Simulation summary

[DFT (PBEsol)] AgCd2GaSe4 (silver cadmium gallium selenide) (space group I-42m, tetragonal): enthalpy of formation = -0.48 eV atom⁻¹